amorphous oxide of In and Zn in the atomic ratio 1:5, Zn atom (bonded to 4 O; to 5 O without the defect; 3.50 Å from the defect) at interstitial H (charge -1; as H on metal; nearest metals Zn at 1.7 Å, Zn at 1.7 Å, Zn at 2.6 Å, In at 2.6 Å and In at 3.3 Å) / r²SCAN (remark: not checked against measurements; a learned potential made the glass; usually not the lowest form at this charge; without the cell's charged background, about 0.2 eV higher per unit of positive charge; with the core hole its sign may differ) / initial-state chemical shift of the Zn 1s binding energy from its mean in the defect-free film 0.50 eV / Zn 1s binding energy shift without final-state effects, relative to the same atom in the absence of the defect 0.42 eV
reaction Rh(MeCp)(chd)* + H* → Rh(chd)* + MeCpH* on Rh(100), MeCpH: 1-methylcyclopentadiene, chd: 1,3-cyclohexadiene / r2SCAN+rVV10//rev-vdW-DF2 (remark: the same calculation in rev-vdW-DF2 missed its lab check; an adsorbed state has a lower form, perhaps behind a barrier; the path may rise further; only an estimate, as no saddle converged) / barrier height from the separately adsorbed reactants 0.22 eV
amorphous phase of In-Ga-Zn-O with 2:1:1 cation stoichiometry, O atom (bonded to 3 In and 1 Ga; to 3 In, 1 Ga and 1 Zn without the defect; 3.53 Å from the defect) at an O vacancy holding two H (charge +2; as one H on metal and a hydroxyl; the missing O was bonded to 1 In, 2 Ga and 1 Zn; nearest metals Ga at 1.7 Å, Zn at 2.0 Å, In at 2.2 Å, Ga at 2.9 Å and In at 3.8 Å) / r²SCAN (remark: not checked against measurements; a learned potential made the glass; without the cell's charged background, about 0.2 eV higher per unit of positive charge; with the core hole its sign may differ) / initial-state chemical shift of the O 1s binding energy from its mean in the defect-free film 0.57 eV / O 1s binding energy shift without final-state effects, relative to the same atom in the absence of the defect -0.05 eV
outward diffusion of N at the Si/Ti-terminated Ti5Si3(0001) surface, 2.1 N atoms/nm², from its most stable site up to 2.15 Å deep to that on the surface / r2SCAN+rVV10 on rescaled rev-vdW-DF2 geometries (remark: not checked against measurements; the slab may have a lower magnetic state) / overall energy barrier without zero-point correction 2.33 eV
MoHCp(CO)3 adsorbed on Mo(110) precovered with 11.4 H per nm², 1.75 nm² cell / optB88-vdW//rev-vdW-DF2 (remark: the same calculation in rev-vdW-DF2 missed its lab check on clean surfaces; it may split as it lands) / binding energy to the surface (negative if bound) -4.24 eV
monoclinic zirconium(IV) oxide, substitutional selenium impurity at the oxygen site, charge -1, spin 1/2, on the O site with 3 Zr at a mean 2.09 Å, about C1 symmetry, nucleus: Zr with 7 O at 2.04 to 2.34 Å and 1 Se at 3.42 Å, 4.03 Å from the atom with the most spin / HSE06 (remark: hardly checked against measurements for such a metal; the orbital term is left out, and may be large; the isotropic part lacks core polarization) / ⁹¹Zr dipolar hyperfine term T (A∥ = a_iso + 2T) 0.86 MHz
amorphous Y2Si2O7 network, one Ar atom / r2SCAN on r2SCAN+rVV10 geometries (remark: not checked against measurements; a learned potential made the glass) / dissolution energy at the most favourable site (referenced to the free gas, negative for binding, 5-cell median) 0.75 eV
rhombohedral barium metatitanate (R3m, No. 160), substitutional scandium impurity at the titanium site / DD-RSH-CAM (remark: less sure for a partly filled d or f shell; set by a bond between the host's own atoms, which hardly bind the guest; this method missed its lab check) / E(1-/1+) - E_VBM 1.32 eV / E_CBM - E(1-/1+) 3.87 eV
fluorinated rutile SnO2(110) surface with F coverage of 9.3 nm⁻², reaction Sn(PMe3)* + 4 F* → Sn vacancy + SnF4(PMe3)(g) at a top Sn atom (originally bonded to 5 O and 1 F), 1.29 nm² cell / rev-vdW-DF2//r2SCAN+rVV10 (remark: not checked against measurements; a state may be metastable; sensitive to the slab's thickness) / etch product desorption energy 3.66 eV
wolfram (W) (Im-3m, No. 229), randomly distributed F_W substitutional defects, 6.0 per 100 lattice sites, atoms at rest, averaged over directions / r2SCAN + Kubo-Greenwood on PBEsol geometries (remark: spin-orbit coupling, which is left out, would probably raise it; many defects may have changed form on relaxing) / residual electrical resistivity 74.7 uOhm cm / residual electrical resistivity normalized by defect concentration 12 μΩ cm per % of sites
Si-O bond breaking by aqueous HF/H3PO4 etchant in the Si(OSiH3)(CH3)2-OSiH3 cluster model of low-k carbon-doped oxide, 3 further explicit waters, etchant at 1 mol/L, its parts already together, associative path / PBE0-D3(BJ)/SMD//B3LYP-D4 (remark: this method missed its lab check) / relative Gibbs energy of the pre-reactive complex (25 °C, separated reactants as zero) 26.8 kJ/mol / Gibbs free energy of the first transition state (Si-F bond formation and H transfer) relative to the separated reactants at 25 °C 88.3 kJ/mol / ΔG of the adduct intermediate with respect to the separate reactants at 25 °C 84.4 kJ/mol / ΔGPC relative to isolated reactants (T = 25 °C) 13.0 kJ/mol
α-cristobalite SiO2(101) with 4.9 single silanols per nm², band of the antisymmetric deformation of CH3 bonded to O (6 modes per cell) at the reacting site after the step Hf-O-H* + Ti(OMe)4 → Hf-O-Ti(OMe)3* + MeOH (earlier: HfCl4 binds at O-H and loses Cl as HCl, then H2O replaces the grafted group's Cl with OH, releasing HCl (three times)), 1.6 nm² cell / rev-vdW-DF2 (remark: such values missed their lab check in r2SCAN+rVV10; the product may have lower forms) / intensity-weighted band center in the harmonic approximation 1435 1/cm
the reaction Si2Cl6* → SiCl2SiCl3* + Cl* on Si-terminated C54-TiSi2(111) precovered with 8.8 Br per nm², 1.36 nm² cell / RPBE//rev-vdW-DF2 (remark: the layer has a lower arrangement that the search missed; the barrier may be too high, as the path starts above the reactants' lowest state; the surface itself rearranges; counts from the reactant's rearranged layer; the top may be too high, as its layer is in a higher form than the reactant's; the search may have missed a lower arrangement of the layer; may include a further rebuilding of the surface; the layer is metastable; the barrier may be too low, as DFT didn't follow the whole path) / saddle-point energy with respect to the gaseous reactant 4.17 eV
corundum (aluminum(III) oxide), substitutional yttrium impurity at the aluminum site adjacent to a substitutional chlorine impurity at the oxygen site, charge 0, spin 1/2, about C1 symmetry, nucleus: Al with 5 O at 1.78 to 2.03 Å and 1 Cl at 2.12 Å, 4.15 Å from the atom with the most spin / HSE06 (remark: this charge is never the stable one; the isotropic part lacks core polarization) / smallest-magnitude principal value of the ²⁷Al hyperfine tensor 162 MHz / ²⁷Al principal hyperfine constant Aii (middle in magnitude) 162 MHz / largest-magnitude principal value of the ²⁷Al hyperfine tensor 177 MHz
β-Si3N4(10-10) (NH2: 4.5 nm⁻², NH: 4.5 nm⁻²), band of the Si-C stretch of CH3 bonded to Si (mixed with the rock of CH3 bonded to Si; 3 modes per cell) at the reacting site after the step N-H* + SiMe3(NMe2) → N-SiMe3* + HNMe2, 1.3 nm² cell / r2SCAN+rVV10 (remark: not checked against measurements; the product may have lower forms) / absolute IR intensity A per cell (E-field perpendicular to the surface) 7.4 km/mol
GaN(10-10) with 1 ML NH2 atop surface Ga and 1 ML H atop surface N (one per site), band of the rock of NH2 bonded to Ga (the lower in wavenumber of 2 such; one mode per cell) at the reacting site after the step N-H* + HfCl4 → N-HfCl3* + HCl, 1.0 nm² cell / r2SCAN+rVV10 (remark: the product may have lower forms) / harmonic wavenumber 793 1/cm / harmonic frequency with H replaced by D 590 1/cm